{"compound": "BaPbSr2Ti4O12", "space_group": "P4/mmm", "method": "r2SCAN+rVV10", "remark": "doubtful: it includes the strain energy of another functional's geometry", "ΔH_mix relative to BaSrTi2O6 (P4/mmm) and PbSrTi2O6 (P4/mmm) [meV/atom]": 0.742}